When charge-compensated Y/Sc co-doped polar orthorhombic HfO2 (Pca2_1) with Y on 6.25% and Sc on 6.25% of cation sites and vacancies on 3.12% of O sites (zero pressure, single Hf28Y2Sc2O62 SQS realization, lowest switching path found with all atoms free to move independently, 32 f.u.) is calculated with r2SCAN+rVV10, the transition-state volume per cation is 33.21 Å³ and the calculated E_gap (at the transition state) is 4.62 eV.
We ran r2SCAN+rVV10 on polar o-HfO2 with 3.12% of the cations replaced by Mg and 1.56% of the O sites left vacant as compensation ((001) thin film, +3% epitaxial strain, one Hf31MgO63 SQS supercell, lowest unconstrained path found for ferroelectric switching of 32 f.u.) and found that its transition-state volume per cation is 34.64 Å³ and its calculated E_gap (at the transition state) is 4.16 eV.
When wurtzite ZnS (stress-free) is calculated with r2SCAN+rVV10, the cell volume per cation is 38.74 Å³, the c-to-a ratio is 1.642 and the u_avg (wurtzite internal parameter) is 0.3740.
We ran r2SCAN+rVV10 on germanium-doped ZrO2 in the polar Pca2_1 phase, Ge on 6.25% of cation sites (biaxially strained (-1%) (111) film, single Zr30Ge2O64 SQS, coherent polarization reversal by exchange of the polar and nonpolar spacer layers) and found that its transition-state volume per cation is 33.63 Å³ and its calculated E_gap (at the transition state) is 4.53 eV.